At the HSE06 hybrid DFT level, BiGaO3 [Pcca, #54] shows a calculated max. energy gap near EF of 3.125 eV and a calculated electronic gap between occupied and empty levels of 3.125 eV.
At the r2SCAN meta-GGA level, a neutral K interstitial in K2NiBr5 [I4mm] (32-atom cell) shows a net spin magnetization integrated over the cell of 5 μ_B and a highest spin moment of any atom of 1.526 μ_B.
At the DFT-LDA level, Ni incorporated on the Zn sublattice (Ni_Zn) in zinc-blende SeZn (doped with 25% nickel) (remark: doubtful: the moment doesn't fit the electron count, so bands are partly filled on this k-mesh) shows a net spin magnetization integrated over the cell of 1.767 μ_B and a highest spin moment of any atom of 1.087 μ_B.
According to EAM (force field), Ag3Pt [R-3m, #166] has a V/N of 16.1 A^3/atom.
According to r²SCAN+D3(BJ), ZrTaMo2S8 [P-6m2] has an a-axis length of 3.302 angstrom and a unit-cell parameter c of 24.56 angstrom.
According to OFR2, Si incorporated on the Ga sublattice (Si_Ga) in C3Ga2Ta5 [R-3m, #166] (1 out of 8) (remark: doubtful: it includes the strain energy of another functional's geometry) has a substitution energy E_sub of 0.24 eV.
At the DFT (PBEsol) level, CoGaRuZr (110) [F-43m, #216] (film thickness 6.5 Å) shows a γ_surf of 2.19 J/m2.
According to DFT (PBEsol), Ga2MgSrZn2 [C2/m, #12] has an electronic density of states near the Fermi level (within about 0.4 eV) of 0.398 states/eV per atom.